[GGA-PBEsol] diffusion of Sn along the (10-11)[1-210] symmetric tilt GB in hcp Ru (remark: the same calculation in r2SCAN missed its lab check): segregation energy from its most stable site in bulk Ru (negative if bound) = -0.25 eV
[RPBE] interfacial diffusion of N at the Ru(0001)/TiN(111) coincidence interface with Ti-terminated TiN, 16:13 supercell match, relative rotation 13.9°, with the strain (0.3% and 0.3%) applied to TiN (remark: the same calculation in r2SCAN missed its lab check; an idealized interface): segregation energy from its most stable site in bulk Ru (negative if bound) = -2.78 eV